First-principles data

crystal & system & method & remark & result \\
\hline
HfCl$_{4}$ + CH$_{3}$CH$_{2}$OH → Hf(CH$_{3}$CH$_{2}$O)Cl$_{3}$ + HCl (gas-phase protonolysis) & - & ωB97M-V//ωB97X-D3(BJ) & this method missed its lab check on activation energies & Δ‡H at 298 K (singlet PES, referenced to separated reactants) -7.4 kJ/mol \\
gas-phase oxidative addition of CH$_{3}$CH$_{2}$I to Cu(acac) to give Cu(C$_{2}$H$_{5}$)(acac)I & acac: acetylacetonate & PBE0-D3(BJ)//ωB97X-D3(BJ) & the same calculation in ωB97M-V missed its lab check on activation energies; backside and radical paths weren't searched & Δ‡H at 298 K (singlet PES, referenced to separated reactants) -40.3 kJ/mol \\
Ga(CH$_{3}$O)(CH$_{3}$)$_{2}$ + CH$_{3}$OH → Ga(CH$_{3}$O)$_{2}$(CH$_{3}$) + CH$_{4}$ (gas-phase protonolysis) & - & ωB97M-V//ωB97X-D3(BJ) & this method missed its lab check on activation energies & Δ‡H at 298 K (singlet PES, referenced to separated reactants) 49.2 kJ/mol \\
RuOF$_{4}$ + SiH$_{2}$Cl$_{2}$ → RuH(O)F$_{3}$ + SiHCl$_{2}$F (gas-phase ligand exchange) & - & PW6B95-D3(BJ)//ωB97X-D3(BJ) & not checked against measurements & Δ‡H at 298 K (singlet PES, referenced to separated reactants) 40.8 kJ/mol \\
vapor-phase protonolysis of Ti(CH$_{3}$CH(CH$_{3}$)O)4 with CH$_{3}$OH, yielding Ti(CH$_{3}$CH(CH$_{3}$)O)3(CH$_{3}$O) + CH$_{3}$CH(CH$_{3}$)OH & - & ωB97M-V//ωB97X-D3(BJ) & this method missed its lab check on activation energies; the saddle lies below the separated products & Δ‡H at 298 K (singlet PES, referenced to separated reactants) 1.9 kJ/mol \\
abstraction reaction ZrF$_{4}$ + SiCl$_{3}$ → ZrF$_{3}$ + SiCl$_{3}$F in the gas phase & - & r²SCAN-D4//ωB97X-D3(BJ) & the same calculation in ωB97M-V missed its lab check on activation energies; the saddle lies below the separated products & activation enthalpy ΔH‡ at 298 K for the doublet pathway from isolated reactants 18.6 kJ/mol \\
gas-phase protolysis Ru(CH3)Cp(CO)2 + HCl → Ru(CH3)Cl(CO)2 + CpH & - & ωB97M-V//ωB97X-D3(BJ) (ωB97X-V for some structures) & this method missed its lab check on activation energies; part of the path wasn't followed, so the barrier may be higher & Δ‡H at 298 K (singlet PES, referenced to separated reactants) 130.0 kJ/mol \\
gas-phase abstraction Ta((CH3)3CN)(N(CH3)2)3 + OH → Ta(CH3C(CH2)(CH3)N)(N(CH3)2)3 + H2O & - & PBE0-D3(BJ)//ωB97X-D3(BJ) & the same calculation in ωB97M-V missed its lab check on activation energies & activation enthalpy ΔH‡ at 298 K for the doublet pathway from isolated reactants -25.2 kJ/mol \\
SiH$_{2}$I$_{2}$ + Ga(CH$_{3}$)$_{3}$ → SiHI$_{2}$CH$_{3}$ + GaH(CH$_{3}$)$_{2}$ (gas-phase ligand exchange) & - & PW6B95-D3(BJ)//ωB97X-D3(BJ) & not checked against measurements & Δ‡H at 298 K (singlet PES, referenced to separated reactants) 74.1 kJ/mol \\
gas-phase abstraction Ru(Me-amd)2(CO)2 + CH3 → Ru(CH3NC(CH3)NCH2)(Me-amd)(CO)2 + CH4 & Me-amd: N,N'-dimethylacetamidinate & ωB97M-V//ωB97X-D3(BJ) & this method missed its lab check on activation energies & activation enthalpy ΔH‡ at 298 K for the doublet pathway from isolated reactants 30.3 kJ/mol \\
WOCl$_{4}$ + HBr → WOBrCl$_{3}$ + HCl (gas-phase protonolysis) & - & CCSD(T)//ωB97X-D3(BJ) & the same calculation in ωB97M-V missed its lab check on activation energies; its basis overbinds saddles with such heavy atoms, so the barrier is probably too low & Δ‡H at 298 K (singlet PES, referenced to separated reactants) 34.2 kJ/mol \\
the gas-phase silylation IrCl3 + SiHCl3 → Ir(SiCl3)Cl2 + HCl & - & PW6B95-D3(BJ)//ωB97X-D3(BJ) & not checked against measurements; strong spin-orbit coupling is left out & ΔH‡ (298 K, triplet path, vs. separated reactants) -44.2 kJ/mol \\